## pristine am-InGaZnO4 surface, surface Zn atom (bonded to 3 O, and to N of the adsorbate; 1.6 Å below the adsorbate-free surface's top heavy atom) beside reacted SiH(NMe2)3 (split into C6H18N3Si (on O and Zn) and H (on Ga)), coverage 0.86 per nm²
HSE06 ΔSCF on r2SCAN+rVV10 geometries results
remark: its lab check passed, but had no case like this; one small patch, and a learned potential made the glass; its calibration, in a metal, may not carry over; other products may be lower
zinc 2p3/2 ionisation energy referred to the adsorbate-free surface's vacuum level after calibration against a single measured line: 1027.39 eV

## hydroxylated wurtzite ZnO(0001), with 5.6 bridging OH per nm², surface Zn atom (bonded to 3 O, and to Cl of the adsorbate; 1.1 Å below the adsorbate-free surface's top heavy atom; one of 2 alike) beside the adsorbed product of the step O-H* + ZrCl4 → O-ZrCl3* + HCl, coverage 0.92 per nm²
PBEsol ΔSCF on r2SCAN+rVV10 geometries results
remark: its lab check passed, but had no case like this; the slab has an unscreened polarization field; the slab's own field lowers the top's lines by roughly 0.2 eV against the substrate's; its calibration, in a metal, may not carry over; the product may have lower forms
zinc 2p3/2 ionisation energy referred to the adsorbate-free surface's vacuum level after calibration against a single measured line: 1024.45 eV